We ran LAK on r²SCAN geometries on a Ga atom (bonded to 4 O; 3.68 Å from the defect) at an O vacancy (charge +2; the missing O was bonded to 3 In; nearest metals In at 2.2 Å, In at 2.3 Å, In at 2.6 Å, Ga at 3.3 Å and Zn at 3.7 Å) in low-density amorphous InGaZnO4 (4.75 g/cm³) (remark: such values missed their lab check; a learned potential made the glass; includes a lasting rearrangement of the glass) and found that its quadrupole coupling C_Q of ⁷¹Ga is 12.7 MHz.
We ran DD-PBE0 on interstitial H in amorphous In-Ga-Zn-O with an In:Ga:Zn atomic ratio of 3:2:1 (independent structural model 2 with 174 atoms) (remark: a learned potential made the glass; the activation energy is too high, to judge by measurements) and found that its long-range migration barrier from the deepest site (charge +1) is 1.08 eV.
When the surface reaction SiH3SiH2(a) → SiH3(a) + SiH2(a) over Ni-terminated Ni2Si(100) (δ phase, axes b < a < c) is calculated with rev-vdW-DF2 (remark: not checked against measurements; a bond is so stretched that an adsorbate may be little more than its pieces), the reaction energy (each species adsorbed separately) is -0.35 eV.
When a Ga atom (bonded to 4 O at 1.79 to 1.87 Å) in amorphous 1:1:2 indium-gallium-zinc oxide (sample 1, generated by quenching, no defect introduced) is calculated with LAK on r²SCAN geometries (remark: such values missed their lab check; a learned potential made the glass), the quadrupole coupling C_Q of ⁷¹Ga is 15.7 MHz.